| Formula | Symmetry | Case | Functional | Remark | Result |
|---|---|---|---|---|---|
| BaAg2SnS4 | I222 | -3.6% uniaxial strain along [010], other dimensions held | PBEsol | without LO-TO splitting | top zone-centre optical mode 352 cm^-1 |
| PbGe7 | P3m1 | - | AM05 | doubtful: it includes the strain energy of another functional's geometry | formation energy 0.13 eV/atom |